DFT results

DFT (LDA) run on LaAg₂Zn₂ (I4/mmm, No. 139) (remark: doubtful: it includes the strain energy of another functional's geometry) finished: E_f = -0.21 eV per atom
DFT-r2SCAN run on V₂Mo₃ (R-3m, No. 166) finished: E_f = -0.14 eV per atom
DFT-r2SCAN run on Rh₄Ni (R-3m, No. 166) finished: E_f = 0.03 eV per atom
DFT-r2SCAN run on Zr₄Nb₄Bi₃Sb (Amm2, No. 38) finished: E_f = -0.36 eV per atom
DFT-HSE06 run on InGa₃AsSb₃ (R3m, No. 160) (remark: doubtful: it includes the strain energy of another functional's geometry) finished: E_f = -0.24 eV per atom
DFT-r2SCAN run on Li₂BaSrSb₂ (P-3m1, No. 164) finished: E_f = -1.14 eV per atom
r²SCAN+D3(BJ) run on ScRhPtSn (I-4m2) finished: E_f = -0.97 eV per atom
MACE-MPA-0 (machine-learned potential) run on HfZrCS (R3m) finished: E_f = -1.35 eV per atom
SevenNet-l3i5 (machine-learned potential) run on Sr₃CoC₃P₃ (P6₃/m, No. 176) finished: E_f = -0.26 eV per atom
MS0 run on Mg₂Cd₄Se₂S₃Te (Cm, No. 8) (remark: doubtful: it includes the strain energy of another functional's geometry) finished: E_f = -0.85 eV per atom
DFT-PBEsol run on Au₅Cu₂ (C2/c, No. 15) finished: E_f = -0.01 eV per atom
r²SCAN+SOC run on Cd₃SeTe₂ (Cc, No. 9) (remark: doubtful: it includes the strain energy of another functional's geometry) finished: E_f = -0.62 eV per atom